{"compound": "CaMgPO4F", "space_group": "C2/c", "system": "neutral P vacancy, 48-atom cell, from the pure elements", "method": "PET-OMat-S+D3(BJ) (machine-learned potential)", "defect formation enthalpy ΔHf [eV]": 12.77}